DFT results

Formula, Symmetry, Functional, Result
PdAu3In3Sn3, No. 156, r2SCAN meta-GGA, interband ε2 (3 eV) 8.6; interband ε2 (5 eV) 4.4
LaInGa, P3m1, r2SCAN meta-GGA, volume 27 Å³/atom
Ti10RhSb5, I422, r2SCAN meta-GGA, reflectance (450 nm) 45 %; reflectance (550 nm) 42 %; reflectance (633 nm) 48 %; reflectance (650 nm) 49 %
Ba4SrNb3O12, No. 229, r2SCAN meta-GGA, nearest neighbours (Nb–O) 1.90 Å; nearest neighbours (Sr–O) 2.31 Å; nearest neighbours (Ba–O) 2.98 Å
K2Be5As4, No. 63, r2SCAN meta-GGA, volume 17 Å³/atom
C8H20Cl4O6Tc, No. 43, r2SCAN+rVV10, net magnetic moment 0.1 μB/atom
TiV2Co, No. 71, r2SCAN meta-GGA, resistivity times mean free path along worst axis 11.6 ×10⁻¹⁶ Ω m²; spin polarisation of current -10 %
Sc4RuCu, No. 123, r2SCAN meta-GGA, permittivity at 633 nm (ε1) -2.6; permittivity at 633 nm (ε2) 13
Ca2In8Ga, No. 123, r2SCAN meta-GGA, interband ε2 (3 eV) 7.5; interband ε2 (5 eV) 3.0
LaBO3, Ama2, r2SCAN meta-GGA, distance to the next valence band 0.49 eV
YbOs2Al10, No. 63, r2SCAN meta-GGA, plasma frequency 2.03 eV; rms Fermi velocity 2.45 ×10⁵ m/s; resistivity times mean free path 32.7 ×10⁻¹⁶ Ω m²; lowest plasma frequency 1.76 eV; highest plasma frequency 2.24 eV; resistivity times mean free path along best axis 27.4 ×10⁻¹⁶ Ω m²
Ag2CuF4, No. 65, r2SCAN meta-GGA, distance to the next valence band of its spin 0.19 eV
Ba2Ag3Ga, No. 44, r2SCAN meta-GGA, hydrostatic bulk modulus 35.1 GPa
RbNp(SO4)2, No. 14, r2SCAN+U, net magnetic moment 0.3 μB/atom
V4Ni2C, No. 227, r2SCAN meta-GGA, mean Bader charge (V) 1.02 e; mean Bader charge (Ni) -1.07 e; mean Bader charge (C) -1.94 e
ordered Hf0.6Zr0.4, No. 63, r2SCAN meta-GGA, states at the Fermi level per eV per atom of its element (Hf 5d) 0.58; states at the Fermi level per eV per atom of its element (Zr 4d) 0.63
mohrite ((NH4)2Fe(SO4)2·6H2O), -, r2SCAN+U+rVV10, mean Bader basin volume (N) 15.9 Å³; mean Bader basin volume (H) 2.0 Å³; mean Bader basin volume (Fe) 9.8 Å³; mean Bader basin volume (S) 3.6 Å³; mean Bader basin volume (O) 17.2 Å³
C15 ZrMo2, No. 227, r2SCAN meta-GGA, interband ε2 (0.5 eV) 32; interband ε2 (0.75 eV) 25; interband ε2 (1 eV) 44; interband ε2 (1.25 eV) 45; interband ε2 (1.5 eV) 52; interband ε2 (2 eV) 40
Fe3Ni12Ga, P4/mmm, r2SCAN meta-GGA, log moment slope with log volume 0.54; hydrostatic bulk modulus 208 GPa
Hf2Sb, No. 139, r2SCAN meta-GGA, reflectance (450 nm) 55 %; reflectance (550 nm) 52 %; reflectance (633 nm) 49 %; reflectance (650 nm) 49 %
Zr3Rh4P4, No. 71, r2SCAN meta-GGA, absorption of a small sphere in water (400 to 700 nm) 11 μm²/μm³; absorption of a small sphere in water (700 to 1350 nm) 4.7 μm²/μm³
LiTlPuCl6, P-31c, r2SCAN+rVV10, mean electron effective mass 22.00 m_e
Heusler Ir2MnAl, No. 225, r2SCAN meta-GGA, reflectance (450 nm) 49 %; reflectance (550 nm) 49 %; reflectance (633 nm) 50 %; reflectance (650 nm) 50 %
Sr2Au3, No. 63, r2SCAN meta-GGA, states at Fermi level with spin-orbit coupling 0.40 per eV per atom